First-principles data

## wurtzite GaN (P63mc), Fe on Ga's site next to Li on Ga's site, charge -2, spin 5/2, about Cs symmetry, nucleus: Ga with 4 N at 1.93 to 1.96 Å, 3.21 Å from the atom with the most spin, mean of 2 alike
DFT-HSE06 results
remark: the isotropic part lacks core polarization
smallest-magnitude principal value of the ⁶⁹Ga hyperfine tensor: 6.14 MHz
⁶⁹Ga principal hyperfine coupling constant (second largest in magnitude): 6.97 MHz
⁶⁹Ga principal hyperfine coupling constant (largest in magnitude): 9.06 MHz